First-principles data

Crystal, Symmetry, Theory, Conduction-band effective mass [m0]
ordered In0.25Al0.75Te, P63mc, r2SCAN+D3(BJ), 0.37